Simulation summary

crystal, symmetry, case, method, result
NbCo4Ag, F-43m, "neutral Ag vacancy, 24-atom cell", PBEsol, average DOS within approximately ±0.4 eV of the Fermi level 1.321 states/eV per atom; DOS spin polarization near E_F -47.47 %; net spin magnetic moment per cell 13.12 Bohr magnetons; highest spin moment of any atom 1.088 Bohr magnetons
intermetallic Sc₄AuZn₃, #123, "Mg-on-Zn substitution (Mg_Zn) (site 3 of 3), 1 in 12", r2SCAN-L, average DOS within approximately ±0.4 eV of the Fermi level 0.781 states/eV per atom